{"formula": "KAg2MnBr8", "sg": "P-1", "xc": "r²SCAN+U+rVV10", "shortest Ag–Br distance [Å]": 2.54, "shortest Mn–Br distance [Å]": 2.61, "shortest K–Br distance [Å]": 3.16}
{"formula": "CoPt3", "sg": "Pm-3m", "xc": "DFT-r2SCAN", "shortest Co–Pt distance [Å]": 2.74}
{"formula": "Y3C2", "sg": "P-3m1", "xc": "r²SCAN+rVV10", "shortest Y–C distance [Å]": 2.38}
{"formula": "ordered SiSe0.5S1.5", "sg": "Cm, monoclinic", "xc": "r²SCAN+rVV10", "shortest Si–S distance [Å]": 2.14, "shortest Si–Se distance [Å]": 2.27}
{"formula": "ScAsS3", "sg": "Pnma, orthorhombic", "xc": "r²SCAN+rVV10", "shortest As–S distance [Å]": 2.29, "shortest Sc–S distance [Å]": 2.50}
{"formula": "scheelite-type MoSrO4", "sg": "I41/a, tetragonal", "xc": "DFT-r2SCAN", "shortest Mo–O distance [Å]": 1.77, "shortest Sr–O distance [Å]": 2.58}
{"formula": "AgCuHgSiSe4", "sg": "I-4", "xc": "DFT-r2SCAN", "shortest Si–Se distance [Å]": 2.30, "shortest Cu–Se distance [Å]": 2.41, "shortest Ag–Se distance [Å]": 2.63, "shortest Hg–Se distance [Å]": 2.72}
{"formula": "AuZrHf", "sg": "I4mm, tetragonal", "xc": "DFT-r2SCAN", "shortest Hf–Au distance [Å]": 2.91, "shortest Zr–Au distance [Å]": 3.05}
{"formula": "IrFe3U2P4", "sg": "P-4m2, tetragonal", "xc": "DFT-r2SCAN", "shortest Fe–P distance [Å]": 2.19, "shortest Ir–P distance [Å]": 2.37, "shortest U–P distance [Å]": 2.91}
{"formula": "hexagonal GaInO3", "sg": "P63/mmc, hexagonal", "xc": "DFT-r2SCAN", "shortest Ga–O distance [Å]": 1.92, "shortest In–O distance [Å]": 2.19}
{"formula": "Sc8C2N3", "sg": "C2/m", "xc": "DFT-r2SCAN", "shortest Sc–C distance [Å]": 2.20, "shortest Sc–N distance [Å]": 2.22}
{"formula": "PaHSe2", "sg": "R3m", "xc": "r²SCAN+rVV10", "shortest Pa–H distance [Å]": 2.24, "shortest Pa–Se distance [Å]": 2.85}